{"compound": "orthorhombic CaGeO3 perovskite", "system": "point defect Sn_Ca, 1/8 substitution", "method": "HISS+SOC", "remark": "doubtful", "calculated largest energy gap near the Fermi level [eV]": 2.651}
{"compound": "Cs3F6Ga", "space_group": "R-3, No. 148", "system": "point defect Cl_F, 1/24 substitution", "method": "PBE0", "calculated largest energy gap near the Fermi level [eV]": 7.665, "calculated energy separation between the highest filled and lowest empty states [eV]": 7.665}